Simulation summary

2-atom W cluster on bare β-Mo2N(001), most stable cluster geometry obtained, surface reaction not included by RPBE (remark: the same calculation in r2SCAN+rVV10 missed its lab check; rests on an intact structure that is metastable against reacting with the surface) => energy gain per atom on clustering of isolated adatoms (positive if clustering is favourable) 0.35 eV, detachment energy of one atom to an isolated adatom 0.69 eV, E/atom above the bulk metal 2.60 eV, E_b/n relative to isolated gas-phase atoms (positive = bound) 5.06 eV
gas-phase fragmentation of Li(OAc) into atomic lithium and OAc by r2SCAN-D4//ωB97X-D3(BJ) (remark: not checked against measurements) => BDE(0 K) 4.78 eV
clean Si(001)-2×1, strained by −3.0% in its plane, neutral C atom on Si's site, 2.22 nm² cell by HSE06-D3(BJ)//r2SCAN+rVV10 (remark: its k-points omit Γ, so the gap may be too wide) => computed gap of the thin slab with its surface states (with C in the top atomic layer) 1.02 eV, highest occupied level of the slab (with C in the top atomic layer, relative to vacuum) -5.39 eV, lowest unoccupied level of the slab (with C in the top atomic layer, relative to vacuum) -4.38 eV, computed gap of the thin slab with its surface states (with C in the second atomic layer) 1.04 eV, highest occupied level of the slab (with C in the second atomic layer, relative to vacuum) -5.46 eV, lowest unoccupied level of the slab (with C in the second atomic layer, relative to vacuum) -4.42 eV
B-Ta2O5 [No. 15], Se(O) defect, 8f Wyckoff site, 2 Ta neighbours, mean distance 1.92 Å by r2SCAN with HSE06 band edges (remark: the host's gap is unsure) => ε(4+/2+) − E_v 2.50 eV, E_c − ε(4+/2+) 2.24 eV, ε(2+/0) − E_v 2.67 eV, E_c − ε(2+/0) 2.07 eV
In2I6 in solid form, hypothetical P21/c molecular crystal with 2 formula units in the primitive cell, packing taken from the Ga analog by PBE0-D4//rev-vdW-DF2 (remark: the same calculation in rev-vdW-DF2 missed its lab check on differences between like compounds; melting and decomposition are ignored; the real compound may be bridged, and far less volatile) => decimal logarithm of the saturated vapour pressure in Pa at 25 °C -8.0, decimal logarithm of the saturated vapour pressure in Pa at 150 °C -1.4, decimal logarithm of the saturated vapour pressure in Pa at 200 °C 0.3, decimal logarithm of the saturated vapour pressure in Pa at 250 °C 1.6, temperature at which the vapour pressure of the solid reaches 1 Torr 543 K
a free-standing (210) film of 6 cation layers cut from brookite (Pbca) TiO2, indexed on a 9.2 × 5.4 × 5.1 Å cell, bare by r2SCAN+rVV10 (remark: not checked against measurements; the k-mesh can miss a band edge) => ionization energy averaged over both surfaces 7.51 eV, χ (mean of both faces) 4.88 eV, computed electronic band gap (counting any surface states) 2.63 eV
the reaction Ru(cymene)(chd)* → Ru(cyclo[C(CH(CH3)2)CHCHC(CH2)CHCH])(chd)* + H* on Ru(0001) precovered with 5.7 NH per nm², 1.59 nm² cell, chd: 1,3-cyclohexadiene, cymene: p-cymene by rev-vdW-DF2 => TS C···H distance (bond cleavage) 1.40 Å, magnitude of the TS imaginary frequency with the slab atoms held fixed 779 cm⁻¹, net Bader charge on the adsorbate in the activated complex -0.25 e, ZPE correction to the forward barrier -0.18 eV
Ti in place of one Mo atom 4.0 Å below the stepped Mo(321) surface by RPBE on rescaled rev-vdW-DF2 geometries (remark: the same calculation in rev-vdW-DF2 missed its lab check on pure metals) => substitution energy of Ti for Mo relative to bulk Ti and bulk Mo -0.79 eV
dissociation AlH(Me-amd)* → AlH* + Me-amd* on the Al/Ir-terminated IrAl(110) surface, Me-amd: N,N'-dimethylacetamidinate by harmonic transition-state theory on r2SCAN+rVV10//rev-vdW-DF2 (remark: the same calculation in rev-vdW-DF2 missed its lab check on barriers) => log10 of the site-normalized backward rate constant in s⁻¹ at unit coverages, 300 °C 9.8
amorphous Si3N4, surface groups: 4.3 NH2/nm² + 4.3 NH/nm², reaction Ru(C6H6)(chd) → Ru(C6H6)* + chd (Ru(C6H6)(chd) = (benzene)(1,3-cyclohexadiene)ruthenium) at a full inhibitor layer of acetic acid (bound by AcOH + NH2* → C2H3O2* + NH3; 4.3 per nm²), 1.16 nm² of surface per supercell by r2SCAN+rVV10 (remark: not checked against measurements; from a constrained structure, not a true saddle; its edge-sharing tetrahedra may be unusually reactive; one patch of a glass that a learned potential made; the constraint may raise the top; the slab has a lower form; the true top may be higher) => apparent activation energy relative to the separated reactants 3.06 eV, activation barrier from the adsorbed state 3.87 eV, E_TS(inhibited) − E_TS(uninhibited), each at its best site 1.25 eV
anatase cell of 8 TiO2 units with 1 Mg and 2 Sb occupying Ti positions, lowest-energy arrangement identified, zero stress, space group P2, ideal anatase setting with a ≤ b, monodomain, clamped (constant-strain) response at 0 K by DFT-LDA (remark: the same calculation in r2SCAN+rVV10 missed its lab check) => ε_r along b between E = −1 and +1 MV/cm 26.9, induced polarization along b at 1 MV/cm (stiffer sense) 2.29 μC/cm², energy storage density at 1 MV/cm along b, in the stiffer direction 1.14 J/cm³, ΔP_b from 0 to 1 MV/cm (E ∥ b, softer sense) 2.30 μC/cm², b-axis energy storage density (ESD) at 1 MV/cm in the softer sense 1.14 J/cm³
HfO2/Si(001) interface with a nearby oxygen vacancy, 4.2 Å into the amorphous HfO2 from interface 2, the lower (001) face of Si against HfO2, at a site bonded to 3 Hf, Fermi level at the VBM of Si, against O2 molecules by HISS (remark: one site in one model; the defect moves or rebonds away from this site; not converged with the cell's size; a lower structure may be missing; not checked against measurements) => formation energy (q = +2) 3.40 eV
diamond cubic Si, Mo(i) defect, charge +1, spin 1/2, about C3v symmetry, nucleus: Mo with 10 Si at 2.43 to 2.80 Å, part of the defect and with the most spin by PBEsol on HSE06 geometries (remark: transition-metal guests' couplings missed their lab check; sensitive to the k-mesh; rough, as it's sensitive to the k-mesh; the orbital term is left out, and may be large) => isotropic ⁹⁵Mo hyperfine coupling a 6.54 MHz, axial ⁹⁵Mo hyperfine coupling b (A∥ = a + 2b) -3.36 MHz
gaseous RhCp(SMe2), name: (cyclopentadienyl)(dimethyl sulfide)rhodium by ωB97M-V//ωB97X-D3(BJ) (remark: a ground state's spin is unsure) => Rh 4d AO contribution to the ionized MO (vertical ionization) 44 %, C 2p AO contribution to the ionized MO (vertical ionization) 34 %, Rh 5s AO contribution to the ionized MO (vertical ionization) 12 %, S 3p AO contribution to the ionized MO (vertical ionization) 6 %, RMS radius of the vertically ionized orbital 1.9 Å
Si–O bond cleavage by HF in the low-k organosilicate cluster model Si(CH3)2(OH)-OSiH3 in aqueous solution, 3 additional explicit H₂O, etchant at 1 mol L⁻¹, associative reaction path by DLPNO-CCSD(T)/CBS//B3LYP-D4 plus ωB97M-V/SMD solvation (remark: this method missed its lab check) => Δ‡G at 25 °C (greatest increase from the reactants or any preceding local minimum) 93.3 kJ/mol, base-10 logarithm of the per-bond Eyring rate in s⁻¹ at 25 °C and an etchant concentration of 1 mol L⁻¹ -3.6
HfZrO4 [No. 2], Ti(i) defect, chemically ordered alloy by HSE (remark: a lower state may be missing; this method missed its lab check on levels) => emission linewidth at 300 K for electron capture by the +4 charge state 0.76 eV